Computed values

interstitial F at the coincidence interface of tetragonal MoSi2(110) with O-terminated α-quartz SiO2(0001), one solute atom per 1.59 nm², with SiO2 strained 4.4% and 4% to fit a 9:7 surface-cell match at 19° rotation by RPBE (remark: not checked against measurements; an idealized interface, with no sites tried inside the SiO2; the partner has distorted) → segregation energy from an interstitial site in bulk MoSi2 (negative if bound) (most stable site) -6.46 eV